| formula | space group | system | functional | D(E) averaged from about 0.2 eV below to about 0.2 eV above EF [states/eV per atom] | strain-induced change in total energy [meV/atom] | axial stress under uniaxial loading (tensile positive) [GPa] |
|---|---|---|---|---|---|---|
| WMo2GeSi5 | #8 | -3.6% strain applied along the [010] axis | DFT-PBEsol | 0.105 | 26.18 | -17.50 |